First-principles data

Crystal & Symmetry & System & Functional & Remark & Result \\
\hline
monoclinic AlNi$_2$P & P2$_1$/c, No. 14 & - & GGA-PBEsol & - & energy of formation -0.62 eV/atom \\
rhombohedral AuSr$_2$N & R3m, No. 160 & - & r²SCAN & - & hole mass (harmonic mean over directions) 2.957 m_e \\
monoclinic Sn$_7$Si$_5$ & Cm, No. 8 & - & HSE & - & energy of mixing from Si and Sn in the Cmcm structure 127.5 meV/atom \\
tetragonal Al$_3$ScGe$_2$Se$_2$ & I4/mmm, No. 139 & - & r²SCAN & - & transverse speed of sound in a polycrystal 2.864 km/s; elastic Debye temperature 352.0 K \\
monoclinic K$_2$HSBr & P2$_1$/m, No. 11 & Ca at the K position (7-fold site), 1 in every 12 substituted & HSE & - & calculated widest gap near the Fermi level 4.317 eV; calculated gap between filled and empty levels 0.000 eV \\
orthorhombic Rh$_3$Ta$_2$ & Fdd2, No. 43 & (010) surface, 9.8 Å thick & r²SCAN & - & mean distance to the nearest neighbour 2.525 Å; distance between the film's outermost nuclei 8.878 Å; shortest distance between two atoms 2.399 Å \\
orthorhombic Pt$_3$Ti$_3$Ge$_2$Si & Imm2, No. 44 & (100) surface, 8.3 Å thick & r²SCAN & - & electron affinity 4.19 eV \\
tetragonal Cu$_2$AgPSe$_4$ & I-42m, No. 121 & (100) surface, 14.3 Å thick & DFT-LDA & doubtful: it includes the strain energy of another functional's geometry & surface energy 0.62 J/m2 \\
hexagonal BiPd$_3$Hf$_3$Sb$_2$ & P-62m, No. 189 & - & r²SCAN & - & calculated band gap 0.00 eV \\
tetragonal AlZnY$_2$ & P4/mmm, No. 123 & (110) surface, 5.0 Å thick & N12 & - & calculated band gap 0.00 eV \\
orthorhombic TiNi$_6$Si$_3$Ge & Amm2, No. 38 & - & r2SCAN-L & - & density of states within about 0.4 eV of the Fermi level 0.553 states/eV per atom \\
tetragonal TiScP & P4/nmm, No. 129 & (001) surface, 14.1 Å thick & r²SCAN & - & surface energy 1.28 J/m2 \\
tetragonal GaNiV & I4mm, No. 107 & neutral vanadium antisite on the Ni site, supercell size: 27 atoms, reference: pure elements & r2SCAN+rVV10 & doubtful & defect formation energy 0.83 eV \\
tetragonal Sn$_2$PdMg$_2$ & I4$_1$/amd, No. 141 & - & r2SCAN+D3(BJ)-ATM & - & calculated band gap 0.00 eV \\
tetragonal Pd$_4$IrMg$_5$ & P4/mmm, No. 123 & Cu at the Ir position, 1 in every 4 substituted & r²SCAN & - & lattice constant a 3.176 Å; lattice constant c 15.34 Å; mean distance from the doped site to its 8 nearest neighbours 2.712 Å; change in volume per atom 0.124 % \\
SrIn & C2/m & - & PET-OMat-S (machine-learned potential) & - & volume 37.2 Å³/atom \\
trigonal PtNi & P3m1, No. 156 & (11-20) surface, 8.0 Å thick & MGGAC & - & work function 4.75 eV \\
orthorhombic YbCsI$_3$ & Pnma, No. 62 & (001) surface, 8.3 Å thick & HSE & 4f levels left out & calculated band gap 4.78 eV \\
monoclinic MnSb$_4$Se$_7$ & C2/m, No. 12 & As at the Se position (next to 1 Mn and 3 Sb), 1 in every 21 substituted & DFT-LDA & not the ground state & calculated gap between filled and empty levels 0.000 eV \\
4Hb-TaSe2 & P63/mmc & Br substituting for Se (site 2 of 2), 1 in 32 & r2SCAN+D3(BJ) & doubtful: the cells may differ in a second way, such as a distortion that only some of them made, so their differences needn't come from the stated change & density of states within about 0.4 eV of the Fermi level 0.466 states/eV per atom \\
cubic CrNb$_3$ & Fm-3m, No. 225 & (110) surface, 4.5 Å thick & SOGGA & - & density of states within about 0.2 eV of the Fermi level 1.506 states/eV per atom \\
monoclinic Zn$_2$CdSe$_3$ & Cc, No. 9 & - & MACE-MPA-0+D3(BJ) (machine-learned potential) & - & volume 24.6 Å³/atom \\
hexagonal CoPdGe & P-62m, No. 189 & - & HISS & not the ground state & density of states within about 0.4 eV of the Fermi level 0.284 states/eV per atom; spin polarisation near the Fermi level 6.35 %; largest spin moment on one atom 1.962 μB \\
monoclinic GaCuOS & P2$_1$/c, No. 14 & (001) surface, 14.7 Å thick & HSEsol & doubtful: it includes the strain energy of another functional's geometry & surface energy 0.72 J/m2 \\
rhombohedral NiPd$_3$Sb$_8$ & R-3, No. 148 & (0001) surface, 11.1 Å thick & HSE & - & calculated band gap 0.00 eV \\
cubic CuRhYLa & F-43m, No. 216 & (110) surface, 7.4 Å thick & r²SCAN & - & surface energy 0.99 J/m2 \\
ThAu2In & Fm-3m & (110) surface, 10.0 Å film & HSE & - & calculated band gap 0.00 eV \\
hexagonal Al$_3$PtY$_3$Si$_2$ & P-62m, No. 189 & (10-10) surface, 17.8 Å thick & r²SCAN & - & surface energy 1.19 J/m2 \\
tetragonal GeSc$_2$Te$_4$ & I-4m2, No. 119 & (100) surface, 11.6 Å thick & HSEsol & - & calculated band gap 1.18 eV \\
Ta2Pd & Fmmm & - & HSE & - & calculated band gap 0.00 eV \\
monoclinic CoLa$_2$Si$_2$ & C2/m, No. 12 & - & PET-OMat-S (machine-learned potential) & - & bulk modulus 76 GPa \\
orthorhombic HgCu$_2$SiS$_4$ & Pmn2$_1$, No. 31 & Se at the Hg position, 1 in every 4 substituted & MACE-MPA-0 (machine-learned potential) & - & substitution energy 1.48 eV \\